According to r²SCAN, an O atom (bonded to 1 In and 2 Ga; 3.13 Å from the defect) at an O vacancy (charge 0; the missing O was bonded to 1 In and 2 Ga; nearest metals Ga at 1.4 Å, Ga at 2.0 Å, In at 2.1 Å, Ga at 3.4 Å and Ga at 3.4 Å) in amorphous indium-gallium oxide (1:2 In:Ga) (remark: such values missed their lab check; a learned potential made the glass) has a ¹⁷O quadrupolar coupling constant C_Q of 5.83 MHz and a quadrupole asymmetry parameter η of 0.12.